Calculated properties

PET-OMAD-S (machine-learned potential) run on SrLu2H8 (space group P4/mmm) finished: bulk modulus = 46 GPa
DFT-r2SCAN run on Ba2ZrNbO6 (space group Pmma), superlattice period 2 + 2 finished: volume = 14.3 Å³ per atom
DFT (LDA) run on CuIrAl10 (space group Pmmm), 1 + 1 superlattice finished: density of states within about 0.4 eV of the Fermi level = 0.335 states/eV per atom
SG4 run on MgP2 (space group I4122) finished: elastic constant C33 = 102.8 GPa, elastic constant C44 = 27.02 GPa, highest zone-centre vibration of the computed cell = 430.8 cm⁻¹, Poisson's ratio (Hill average) = 0.330
DFT-PBEsol run on TaTiW2 (space group P4/mmm), superlattice period 1 + 1 (remark: doubtful: two programs disagree under PBEsol) finished: refractive index at 589 nm = 2.821, extinction coefficient at 589 nm = 2.975
DFT-r2SCAN run on Zr6Si2BC (space group Amm2), superlattice period 2 + 2 finished: volume = 17.7 Å³ per atom
MACE-MPA-0 (machine-learned potential) run on LaFeAl3 (space group Pm-3m) finished: shear modulus (Hill average) = 60.84 GPa, Young's modulus (Hill average) = 145.2 GPa, elastic constant C11 = 217.4 GPa, elastic constant C12 = 9.79 GPa, elastic constant C44 = 41.89 GPa, highest zone-centre vibration of the computed cell = 423.4 cm⁻¹
AM05 run on B19 WIr (space group Pmma) finished: density of states within about 0.4 eV of the Fermi level = 0.615 states/eV per atom
r2SCAN+rVV10 run on HfVSe2S2 (space group P-3m1), superlattice period 2 + 2 finished: density of states within about 0.4 eV of the Fermi level = 0.491 states/eV per atom, spin polarisation near the Fermi level = 79.38 %, largest spin moment on one atom = 1.433 μB
r2SCAN-L run on PtInSi (space group P4/nmm) (remark: doubtful: it includes the strain energy of another functional's geometry) finished: formation energy = -0.41 eV per atom
DFT-HSE06 run on CoNiGa2 (space group P4/mmm), superlattice period 2 + 2 finished: theoretical band gap = 0.00 eV
r2SCAN+rVV10 run on Ga2Se2Te (space group I41md) finished: theoretical band gap = 2.07 eV
DFT-HSE06 run on NbPtSi (space group Pnma) finished: theoretical band gap = 0.00 eV
rSCAN run on TaNbS4 (space group P-6m2), 1 + 1 superlattice (remark: doubtful: it includes the strain energy of another functional's geometry) finished: formation energy = -1.23 eV per atom
revTPSS run on RhPtAg (space group P2/m), superlattice period 1 + 1 finished: volume = 15.0 Å³ per atom
SG4 run on Au3InSb2 (space group I4/mmm) (remark: doubtful: it includes the strain energy of another functional's geometry) finished: formation energy = -0.06 eV per atom
DFT-r2SCAN run on MnP-type ZrTe (space group Pnma) finished: formation energy = -1.02 eV per atom
DFT-HSE06 run on MgHfZrIn (space group Pmmm), superlattice period 2 + 2 finished: volume = 21.6 Å³ per atom
DFT-PBEsol run on ZnCdS2 (space group P4/nmm), 2 + 2 superlattice finished: theoretical band gap = 0.00 eV
PBEsol+D3 run on Cd2MgSe2Te (space group Imm2) finished: formation energy = -0.60 eV per atom
LAK run on SrCaMg4In2O2 (space group P4/mmm), superlattice period 1 + 1 finished: density of states within about 0.4 eV of the Fermi level = 0.283 states/eV per atom
vdW-DF-C09 run on CsBaSb (space group P63/mmc) finished: elastic Debye temperature = 174.6 K
DFT-PBEsol run on TaMn2B (space group Cmcm) finished: density of states within about 0.4 eV of the Fermi level = 0.795 states/eV per atom
DFT-PBEsol run on BaScN3 (space group Pm-3m) finished: formation energy = -0.04 eV per atom